DFT results

Q: What does mBJ give for In2BP3O12 in P63/m (on the r2SCAN structure)?
A: The theoretical energy band gap is 6.44 eV.

Task: estimate the mTASK result for orpiment (diarsenic trisulfide) (using the r2SCAN-rVV10 relaxed structure).
Answer: theoretical energy band gap 2.89 eV
When As2S3 (P21/c) is measured, the band gap is 2.6 eV (orpiment, approximate).